formula & case & method & remark & minimum energy thermochemically required for the reaction at 0 K [eV] \\
\hline
gas-phase dissociative ionization e⁻ + EtCOOH → CH3CHC(O)OH⁺ + H + 2 e⁻ & parent molecule: propionic acid & ωB97M-V//ωB97X-D3(BJ) & - & 12.38 \\
gas-phase CO⁺ formation via e⁻ + Pt(CO)$_2$(NH$_3$) → Pt(CO)(NH$_3$) + CO⁺ + 2e⁻ & - & B2GP-PLYP-D3(BJ)//ωB97X-D3(BJ) & not checked against measurements & 14.68 \\
the gas-phase dissociative electron attachment e⁻ + InH(OEt) → InH⁻ + OEt & - & PBE0-D3(BJ)//ωB97X-D3(BJ) & not checked against measurements; a structure keeps a stray imaginary mode & 1.35 \\
gas-phase dissociative electron attachment e⁻ + HtBu-amd → (CH3)2CNC(CH3)NHC(CH3)3 + CH3⁻ & parent molecule: N,N'-di-tert-butylacetamidine & PBE0-D3(BJ)//ωB97X-D3(BJ) & not checked against measurements & 3.00 \\
the gas-phase dissociative ionization e⁻ + HNsBu2 → CH3CHNHCH(CH3)CH2CH3⁺ + C2H5 + 2 e⁻ & parent molecule: di-sec-butylamine & r²SCAN-D4//ωB97X-D3(BJ) & - & 8.10 \\
WBr4 + Cl⁻ channel of DEA to gaseous WClBr4 & - & PBE0-D3(BJ)//ωB97X-D3(BJ) & not checked against measurements & -0.82 \\
gas-phase dissociative electron attachment e⁻ + NbO(OMe)2 → NbO(OMe)⁻ + OCH3 & - & B2GP-PLYP-D3(BJ)//ωB97X-D3(BJ) & not checked against measurements; a ground state's spin is unsure & 4.04 \\
gas-phase dissociative electron attachment e⁻ + GeMe(OH)3 → GeMe(OH)2⁻ + OH & - & PBE0-D3(BJ)//ωB97X-D3(BJ) & not checked against measurements & 2.67 \\
electron-attachment-induced cleavage of vapor-phase GeHI$_3$ into neutral GeI$_3$ and the atomic hydrogen anion & - & PBE0-D3(BJ)//ωB97X-D3(BJ) & not checked against measurements & 2.22 \\
the gas-phase dissociative ionization e⁻ + MoO2(OEt) → MoO(OEt)⁺ + O + 2 e⁻ & - & PBE0-D3(BJ)//ωB97X-D3(BJ) & not checked against measurements & 13.75 \\
gas-phase DI channel e⁻ + C$_2$F$_5$CH=CH$_2$ → 2e⁻ + CF$_3$CFCHCH$_2$ + F⁺ & parent molecule: 3,3,4,4,4-pentafluoro-1-butene & PBE0-D3(BJ)//ωB97X-D3(BJ) & - & 21.62 \\
the gas-phase dissociative electron attachment e⁻ + MoOBr → MoBr + O⁻ & - & ωB97M-V//ωB97X-D3(BJ) & not checked against measurements; unsure, as CCSD(T) disagrees & 4.52 \\